Q: What does PBEsol0 give for beta-yttrium disilicate?
A: The calculated band gap is 7.1 eV.